Calculated properties

| compound | symmetry | system | functional | calculated energy band gap [eV] | observed |
|---|---|---|---|---|---|
| AlSBr | P3m1 | - | HSE06+D3(BJ) | 4.10 | - |
| AlInScN₃ | P3m1 | uniaxial strain ε = -0.75% along [1-100] | LDA | 1.56 | - |
| CdInSb | P6₃mc | - | GGA-PBEsol | 0.00 | - |
| InCsSe₂ | C2/c | - | GGA-PBEsol | 1.94 | InCsSe2 (phase not stated): band gap 2.81 eV |
| InSc₂N₃ | Immm | under biaxial strain of +1.6% in the (010) plane, other dimensions fixed | r²SCAN | 1.54 | - |
| Li2AgAuZrS4 | I222 | - | HSE | 2.38 | - |
| Ga5AlAs2Sb4 | P3m1 | - | r2SCANh | 0.42 | - |
| YCaTeSe | R3m | - | HSE03 | 0.00 | - |
| Zn₃Au | Pm-3m | - | r2SCAN+SOC | 0.00 | Zn3Au (primitive cubic, Pm-3n): band gap 0 eV (a metal, no gap) |
| HgCd₂Te₃ | P-4m2 | - | DD-RSH-CAM | 0.99 | - |
| GeSiO4 | I41md | +2% uniaxial strain along [110], other dimensions held | evGW@r2SCAN | 6.44 | - |
| TlLiCs₂Cl₆ | Fm-3m | - | HISS | 3.42 | - |
| GaKPH | P3m1 | - | WC | 1.75 | - |
| ordered MgSe₀.₂₅Te₀.₇₅ | I-42m | (001) plane strained biaxially by +1.6% | evGW@r2SCAN | 3.91 | - |
| MoZrTi₆C₄ | R3m | - | HSE03+SOC | 0.00 | - |
| Sn₂In₄TeS | I-4 | at the lattice parameters of Ga₄Sn₂TeS | HSE | 1.06 | - |